Task: estimate the HSE06 on r2SCAN geometries result for a Zn atom (bonded to 4 O; 3.98 Å from the defect) at an O vacancy holding two H (charge +2; as one H on metal and a hydroxyl; the missing O was bonded to 4 In; nearest metals In at 2.0 Å, In at 2.2 Å, In at 2.3 Å, In at 2.5 Å and Ga at 3.5 Å) in a-InGaZnO (In:Ga:Zn = 3:1:2) (remark: such values missed their lab check; a learned potential made the glass; includes a lasting rearrangement of the glass).
Answer: ⁶⁷Zn NMR quadrupolar coupling parameter C_Q -27.8 MHz

Task: estimate the scalar-relativistic PBE0 result for a free pair of neutral vanadium atoms (lowest electronic state found, relative to the separate atoms) (remark: not checked against measurements).
Answer: E_int at R = 0.2 Å 9951.0 eV, E_int at R = 0.25 Å 6178.4 eV, E_int at R = 0.3 Å 3975.6 eV, E_int at R = 0.35 Å 2656.3 eV, E_int at R = 0.4 Å 1849.7 eV and E_int at R = 0.45 Å 1339.8 eV

Q: What does LDA on r2SCAN+rVV10 geometries give for N-doped 180° (110) domain wall (N on the O site) in the polar orthorhombic Pca2_1 phase of HfO₂ (with the tetragonal pattern reversed and the polar layers in register, charge -1, defect at (0.25, 0.75, 0.25) of the non-polar parent's cell, 3-fold O site, one defect per 73 Å² of wall) (remark: not checked against measurements; uncorrected for its images' field, which can attract the wall)?
A: The domain-wall binding energy of the defect (positive = bound) is -0.002 eV and the abs(ΔE) between the two domains is 0.000 eV.

Task: estimate the r2SCAN + a Boltzmann size-effect model result for CrB-type ZrAl (averaged over orientations, single crystal with fully diffuse surfaces) (remark: not checked against measurements; its bulk resistivity comes from a calculation that missed its lab check).
Answer: ρ(295 K) of a square wire, w = h = 5 nm 72.3 μΩ·cm, ρ(295 K) of a square wire, w = h = 10 nm 53.7 μΩ·cm, ρ(295 K) of a square wire, w = h = 20 nm 44.6 μΩ·cm and ρ(295 K) of a square wire, w = h = 50 nm 39.5 μΩ·cm